We ran r²SCAN on sulfur impurity at the CSL Σ5 (310)[001] symmetric tilt boundary in fcc gold (solute coverage of one atom per 0.54 nm²) (remark: not checked against measurements) and found that its free-surface segregation energy from a substitutional site in bulk Au (negative if bound) (solute at its most stable site on either fracture surface) is -2.12 eV.